First-principles data

1. WTiAs₂ (Imm2), -1% equibiaxial strain in (010): optB88-vdW (remark: without LO-TO splitting) highest optical phonon frequency at Γ 322 cm⁻¹
2. SiCO₄ (Cmmm), at 3 GPa: GW (G0W0@PBE) computed minimum direct energy gap 3.918 eV
3. hexagonal close-packed Al, starting from hexagonal close packing: DFT-PBE DOS within ~0.2 eV of EF 0.425 states/eV per atom, mean Fermi velocity ⟨vF⟩ 14.62 10⁵ m/s, G_Hill 22.30 GPa, isotropic Young's modulus in the Voigt–Reuss–Hill (VRH) scheme 60.77 GPa, elastic modulus C11 118.4 GPa, elastic modulus C12 55.66 GPa [experiment: Al (Fm-3m): shear modulus 25 GPa (approximate), Young's modulus 71 GPa (in tension)]
4. TaNbBi2O10 (Pm): DFT-PBEsol DOS within ~0.4 eV of EF 0.202 states/eV per atom
5. gamma-AlTi (P4/mmm), +2% strain applied along the [100] axis: MACE-MPA-0 (machine-learned potential) energy relative to the unstrained structure 3.169 meV/atom, uniaxial tensile stress (negative in compression) 3.059 GPa
6. PbAgLaSb (P4/nmm), +3% equibiaxial strain in (110): DFT-PBE DOS within ~0.2 eV of EF 0.611 states/eV per atom, energy relative to the unstrained structure 13.17 meV/atom, ⟨σ∥⟩ (tension positive) 2.410 GPa
7. CdZn3S2Se2 (Cmm2): DFT-PBEsol directional harmonic mean hole mass ⟨1/mh*⟩⁻¹ 0.274 m_0
8. Al2PAs (Pmn21): HSE06@PBE computed VBM–CBM gap 2.02 eV